Simulation summary

- amorphous In-Ga-Zn-O (In:Ga:Zn = 2:1:2), Zn atom (bonded to 4 O; 3.28 Å from the defect) at an O vacancy with one H 3.5 Å away (charge -1; as H on metal; the missing O was bonded to 1 In, 1 Ga and 1 Zn; the metals nearest to the vacant site are Zn at 1.7 Å, In at 1.9 Å, In at 2.4 Å, Zn at 3.3 Å and In at 3.4 Å): DFT (r2SCAN) (remark: such values missed their lab check; a learned potential made the glass; it may ionize in a larger cell; metals trap two of the electrons, and in HSE06 such forms are almost never as stable as charge +1) ⁶⁷Zn C_Q -29.5 MHz, η (EFG) 0.59
- baddeleyite-type HfO2, Au_Hf defect, q = -3, Au relaxed into a vacancy–Au_i-like complex, phonon–electron scattering omitted, n_def = 1 × 10^20 cm^-3, directional avg.: r2SCAN + T-matrix and Boltzmann transport (remark: this method missed its lab check on dopants that give free carriers; the defect's scattering is probably a little low; the host's anharmonic force constants fit less well than usual) 200 K lattice thermal conductivity 10.8 W/m·K, 400 K lattice thermal conductivity 6.62 W/m·K, 600 K lattice thermal conductivity 4.95 W/m·K
- monoclinic ZnGaInO4 in P2/m, No. 10, Li_Zn-Sn_Ga associate, Ga and Zn ordered in rows, charge +1, spin 1/2, about C1 symmetry, nucleus: O with 2 Ga at 1.97 to 1.98 Å and 1 Li at 2.14 Å, with the most spin: hybrid DFT (HSE06) ¹⁷O A-tensor eigenvalue of smallest magnitude 70.5 MHz, ¹⁷O HFC principal value Aii (second largest in magnitude) 72.5 MHz, largest-magnitude principal value of the ¹⁷O hyperfine tensor -301 MHz, core correction A1c to the ¹⁷O Fermi-contact hyperfine coupling 107 MHz
- elementary step SiH3N(CH3)2* → N(CH3)2* + SiH3* over the Si termination of NbSi2(10-12) covered by an additional 13.7 Si atoms per nm², slab cell with a surface area of 1.53 nm²: rev-vdW-DF2 (remark: this method missed its lab check on clean surfaces' barriers; the surface itself rearranges; the layer has a lower arrangement that the search missed) reaction barrier measured from the adsorbed reactant 0.55 eV
- amorphous Ga-Zn oxide (Ga:Zn = 5:1), O atom (bonded to 2 Ga and 1 Zn; 3.94 Å from the defect) at interstitial H (charge +1; as a hydroxyl; nearest metals Ga at 2.4 Å, Ga at 2.4 Å, Ga at 2.6 Å, Zn at 2.7 Å and Zn at 3.1 Å): HSE06 on r2SCAN geometries (remark: such values missed their lab check; a learned potential made the glass; the sign means little, as η is near 1) ¹⁷O NMR quadrupolar coupling parameter C_Q -3.99 MHz
- bare (0001)-oriented Co, band of the antisymmetric Mo-Cl stretch of Cl bonded to Co and Mo (one mode per cell) at the reacting site after the step MoOCl4 → MoOCl3* + Cl*, 0.8 nm² per periodic cell: r2SCAN+rVV10 (remark: not checked against measurements; the product may have lower forms) infrared intensity per cell for polarization perpendicular to the surface 0.0 km/mol
- bare Cu(111), surface Cu atom (bonded to 9 Cu, and to C of the adsorbate; level with the adsorbate-free surface's top heavy atom) beside intact adsorbed dicobalt hexacarbonyl tert-butylacetylene, coverage 0.67 per nm²: r2SCAN ΔSCF on r2SCAN+rVV10 geometries (remark: its lab check passed, but had no case like this; partly dissociated, with a bond stretched by over 18%) Cu 2p3/2 core-level binding energy (CLBE, Fermi-level reference, aligned to one measured peak) 932.71 eV, Cu 2p3/2 relative binding energy (substrate line set to zero) -0.09 eV, initial-state component of the Cu 2p3/2 binding energy shift with respect to the substrate line -0.18 eV, final-state relaxation term in BE(Cu 2p3/2) − BE(substrate Cu 2p3/2) 0.09 eV
- cubic InAs in F-43m, No. 216, substitutional Fe on the In site at the (111) intrinsic stacking fault, net charge 0 e: r2SCAN (VASP) (remark: not checked against measurements) segregation energy at the site closest to the fault plane (negative = bound) -0.007 eV, ΔE_seg (most favorable site near the fault, negative = segregation favored) -0.011 eV, change in the fault energy per 1% of sites (of the In sites, estimated for a dilute random solution) -0.5 mJ/m²
- hexagonal La2O3 in P-3m1, Si on La's site next to Zr on La's site, in its lowest form at each charge: DFT (r2SCAN) (remark: not checked against measurements) min eig(Pij), elastic dipole tensor, q = +2, EF − E_VBM = 0 (positive for expansion) -23.2 eV, median eigenvalue of Pij for q = +2 and EF = Ev (positive = lattice expansion) -19.5 eV, maximum eigenvalue of the elastic dipole tensor Pij for q = +2 and EF = E_VBM (positive = expansive) 4.3 eV
- zircon-type ZrSiO4, F_O-H_i associate, charge -1, spin 1/2, about C1 symmetry, nucleus: O with 1 Si at 1.61 Å and 2 Zr at 2.19 Å, 2.19 Å from the atom with the most spin, the higher in isotropic coupling's size of 2 such: hybrid DFT (HSE06) ¹⁷O hyperfine coupling (Axx + Ayy + Azz)/3 4.88 MHz, uniaxial hyperfine constant b of the oxygen-17 nucleus (A∥ = a + 2b) -1.52 MHz, site spin magnetisation (Voronoi-cell integration) 0.033 electrons, s-projected spin magnetization within the atom's PAW sphere -0.001 electrons, PAW-sphere p spin population of the atom 0.001 electrons
- W(NtBu)2(NMe2)2 adsorbed on bare Pt(111), coverage 0.60 per nm², intact: rev-vdW-DF2 (remark: the same calculation in r2SCAN+rVV10 missed its lab check) adsorbate binding energy Eb (more negative = stronger binding) -3.18 eV
- a-In-Ga-O (cation ratio In:Ga = 3:1), O atom (neighbours Ga at 1.81 Å (which has 4 O), In at 2.09 Å (6 O), In at 2.13 Å (5 O)), no defects, quench #6, broadening = 1 eV, energy calibrated to expt. ZnO peak: r2SCAN with a full core hole (remark: such values missed their lab check; a learned potential made the glass) 5th peak energy in O K-XANES (of 5 peaks) 547.1 eV
- reaction MoH2Cp2* → MoH2(cyclo[CCHCHCHCH])(Cp)* + H* on Mo/Si-terminated tetragonal MoSi2(110): r2SCAN+rVV10//rev-vdW-DF2 (remark: this method puts whole depositions too far uphill; an adsorbate's ring lies on the surface, and has nearly left its metal) ΔE_rxn (species adsorbed separately) -0.79 eV
- a-Ga-Zn-O (cation ratio Ga:Zn = 1:2), O atom (bonded to 1 Ga and 2 Zn; 1.56 Å from the defect) at interstitial H (charge +1; as a hydroxyl; nearest metals Zn at 2.3 Å, Zn at 2.5 Å, Ga at 2.6 Å, Zn at 2.8 Å and Zn at 2.9 Å): DFT (r2SCAN) (remark: not checked against measurements; a learned potential made the glass; without the cell's charged background, about 0.2 eV higher per unit of positive charge; with the core hole its sign may differ) initial-state ΔBE(O 1s) vs. the O mean in the defect-free film -0.03 eV, initial-state O 1s core-level binding energy shift relative to the same atom in the defect-free structure 0.39 eV
- GaP in F-43m, recoiling Ga atom, bonded to 4 P, 144-atom cell at 0 K, kicked about 3° off [111], 3° from pointing at a bonded neighbour, on a line that passes 0.1 Å from the P atom 2.4 Å ahead, one trajectory after a recoil of 14.3 eV: DFT (r2SCAN) (remark: not checked against measurements) excess potential energy ΔE_pot over the pristine lattice at the trajectory's highest-energy snapshot 12.30 eV
- Si(110), with one H on each top Si atom, surface Si atom (bonded to H and 2 Si, and to O of the adsorbate; 0.3 Å above the adsorbate-free surface's top heavy atom; one of 2 alike) beside reacted RuO4 (split into HO3Ru (with H from the slab, on Si) and O (on Si)), coverage 0.80 per nm²: r2SCAN ΔSCF on r2SCAN+rVV10 geometries (remark: its lab check passed, but had no case like this; other products may be lower) BE(Si 2p3/2) relative to E_vac of the surface prior to adsorption (single-line experimental calibration) 104.57 eV, Si 2p3/2 relative binding energy (substrate line set to zero) 0.69 eV, initial-state component of the Si 2p3/2 binding energy shift with respect to the substrate line 0.04 eV, final-state relaxation term in BE(Si 2p3/2) − BE(substrate Si 2p3/2) 0.65 eV
- gas-phase dissociation TiCl4(thf)⁺ → TiCl3(thf) + Cl⁺, thf: tetrahydrofuran: ωB97M-V//ωB97X-D3(BJ) (remark: not checked against measurements) D(0 K) 6.35 eV
- hydroxylated α-Al2O3(0001) (15.3 bridging OH/nm²), band of the O-H stretch of OH bonded to two Al (one mode per cell) at the reacting site after the step O-SiMe3* + AlMe3 → O-AlMe2* + SiMe4 (earlier: SiMe3(NMe2) binds at O-H and loses NMe2 as HNMe2), 1.4 nm² per periodic cell: rev-vdW-DF2 (remark: not checked against measurements; the product may have lower forms) infrared intensity per cell for polarization perpendicular to the surface 10 km/mol
- aqueous reaction SiF3-NHSiH3 + HF2⁻ (Si–N scission, SiN_x cluster model), +1 explicit H2O, [etchant] = 1 M, associative route: ωB97M-V/SMD//B3LYP-D4 (remark: this method missed its lab check; with so few waters the barrier may be far off; ωB97M-V's Si-N barriers are far below those from measured etch rates) gas-phase electronic contribution to the activation free energy at 25 °C 62.6 kJ/mol, continuum solvation term of the activation Gibbs energy ΔG‡ at 25 °C -31.3 kJ/mol, ZPE part of the Gibbs barrier (25 °C) -0.2 kJ/mol, thermal enthalpy component of the free energy barrier at 25 °C -2.4 kJ/mol, entropic contribution (−TΔS‡) to the Gibbs free energy of activation at 25 °C 5.8 kJ/mol
- monoclinic Sn5Cu6 in C2/c, No. 15, η′-phase structure, axes b < c < a, β = 98°, in shear on (110) along [-110], other stresses relaxed: DFT (r2SCAN) deformation energy (1.4% strain in shear) 0.5 meV per atom, deformation energy (3.5% strain in shear) 2.9 meV per atom, deformation energy (7% strain in shear) 11.1 meV per atom, deformation energy (10.5% strain in shear) 24.5 meV per atom, deformation energy (14% strain in shear) 42.9 meV per atom, deformation energy (17.5% strain in shear) 64.8 meV per atom
- N vacancy in the near-interface region of Si3N4 on polar-face Al0.25Ga0.75N, 3.9 Å deep in Al0.25Ga0.75N, measured from interface 1 (metal-polar (0001) face of Al0.25Ga0.75N against Si3N4), 4 Ga neighbours: TASK (remark: one site in one model; shallow levels aren't counted) stable charge state at the VBM of Al0.25Ga0.75N 3 e, stable charge state at the CBM of Al0.25Ga0.75N -1 e
- Ti substituting for Si at the coincidence interface of Si-terminated NiSi2(111) with O-terminated α-quartz SiO2(0001), most stable site, one solute atom per 0.88 nm², matched at 7:4 surface cells, rotated by 19.1°, SiO2 strained by 2.4% and 2.4%: DFT (r2SCAN) (remark: an idealized interface, with no sites tried inside the SiO2; the partner has distorted) distance from the Ti solute to the nearest O atom 1.80 angstrom, Bader charge of the Ti solute 1.86 e, Hirshfeld-partitioned magnetic moment of solute Ti 0.00 μB, site volume of the Ti solute from Voronoi tessellation 14.6 Å3
- the reaction Ru(Me-amd)2(CO)2* → Ru(CH3NC(CH3)NCH2)(Me-amd)(CO)2* + H* on Ru(0001) precovered with 23.9 B per nm², 1.59 nm² cell, Me-amd: N,N'-dimethylacetamidinate: harmonic transition-state theory on RPBE//rev-vdW-DF2 (remark: the saddle has no imaginary mode on a rigid slab; the surface itself rearranges; the search may have missed a lower arrangement of the layer; may be too fast, as any rise to the separated fragments isn't counted) log₁₀ of the surface reaction probability per collision from the gas phase at 300 °C -14.0
- Br-doped wurtzite CdSe (P6₃mc) with Br on 2.78% of the Se sites (4.9×10²⁰ cm⁻³), non-SOC calculation, ordered array of charge-neutral dopants, undoped r2SCAN+rVV10 cell parameters: DFT (r2SCAN) (remark: not checked against measurements) Fermi level position above the CBM 1.082 eV
- cubic RuSi in Pm-3m, No. 221, uniaxial deformation normal to the (100) planes, Poisson effect suppressed: RPBE (remark: past the first instability in r2SCAN) true axial stress σt under 48% tensile strain 41.6 GPa
- gaseous Fe(C4H6)(CO), name: (butadiene)(carbonyl)iron: G0W0@ωB97X-D3(BJ)//ωB97X-D3(BJ) (remark: not checked against measurements; spin-contaminated) vertical ionization energy from occupied level 25 (counted from the HOMO, degenerate levels as one) 25.6 eV, vertical ionization energy from occupied level 26 (counted from the HOMO, degenerate levels as one) 34.2 eV
- a free-standing (111) film of 6 cation layers cut from monoclinic (P21/c) Hf0.5Zr0.5O2, Hf and Zr in alternate planes, bare, doped with 1 Ge for Hf per 49 Å² cell, dopants in the middle layers: r2SCAN+rVV10 (remark: not checked against measurements; the k-mesh can miss a band edge) surface ionization potential on the side where the vacuum level lies higher 7.17 eV, IP (surface with the lower vacuum level) 6.95 eV, electron affinity of the surface with the higher vacuum level 3.21 eV, depth of the conduction band minimum below the lower of the two surface vacuum levels 2.99 eV, computed VBM–CBM gap (counting any surface states) 4.0 eV
- amorphous-phase Y2Si2O7, one Ne atom, lowest-energy solute site in one amorphous cell, centred 2.5 Å from the nearest atom of the solute-free host, minimum solute–host separation r(Ne–O) = 2.56 Å: r2SCAN+rVV10 (remark: not checked against measurements; a learned potential made the glass) insertion energy (from the gas phase, negative when bound) 0.00 eV, zero-point energy correction to the solution energy 0.03 eV
- bare, unpassivated NiSi(010) (space group No. 62, Pnma setting, b shortest), C atom (bonded to H, 2 C and Co, and to Si of the surface) of intact adsorbed CoCp(CO)2, 0.89 nm⁻² coverage: r2SCAN ΔSCF on r2SCAN+rVV10 geometries (remark: its lab check passed, but had no case like this; the thin slab distorts; the surface is metastable, as it has a lower form; partly dissociated, with a bond stretched by over 18%) C 1s core-level binding energy (CLBE, Fermi-level reference, aligned to one measured peak) 283.93 eV
- a Si dangling bond (backed by three O) near the interface of SiO2 on Si(001) (model 4), 3.3 Å into the amorphous SiO2 from interface 1, total charge 0, reaction: Si• + H2O → Si-OH + H: LC-ωPBE (remark: one path at one site in one model; the bonds that change differ from those named; a higher saddle may be missing; only one step of a longer route, starting from an intermediate; not checked against measurements) energy of the transition state relative to the final state 1.00 eV
- amorphous In-Zn oxide (In:Zn = 1:5), O atom (neighbours Zn at 1.92 Å (which has 4 O), Zn at 1.98 Å (4 O), In at 2.18 Å (6 O), In at 2.20 Å (6 O)), defect-free, quenched sample 1, 1 eV broadening, energy scale calibrated to ZnO's measured peak: r2SCAN with half a core hole (remark: such values missed their lab check; a learned potential made the glass) O K-edge XANES onset energy at σ = 0.25 Mb 531.59 eV, center of gravity of the O K-edge absorption from 528 to 548 eV 538.71 eV, O K-edge XAS peak position (1st of 2 peaks) 534.3 eV, O K-edge NEXAFS peak energy (2nd peak out of 2) 538.8 eV
- wurtzite AlN, Pt_Al defect, charge +1, spin 1, about C3v symmetry, nucleus: N with 3 Al at 1.88 to 1.91 Å and 1 Pt at 2.05 Å, 2.05 Å from the atom with the most spin, mean of 3 alike: hybrid DFT (HSE06) ¹⁴N isotropic hyperfine coupling constant 8.32 MHz, nitrogen-14 anisotropic hyperfine parameter (A∥ − a)/2 4.80 MHz, e²Qq/h (¹⁴N) 3.18 MHz, quadrupole asymmetry parameter 0.09, site spin magnetisation (Voronoi-cell integration) 0.285 electrons, s-projected spin magnetization within the atom's PAW sphere 0.009 electrons